Q: What does r2SCAN+rVV10 give for the reaction PH2C(CH3)3(g) → PHC(CH3)3* + H* (dissociative adsorption) at neighbouring atoms of two dimers in one row (bare Si and bare Si) on clean Si(001)-2×1 (2.36 nm² cell) (remark: the path was followed in a higher electronic state)?
A: The zero-point vibrational contribution to the energy of reaction, with the separated reactants as the zero of energy and the product as the final state is 0.01 eV.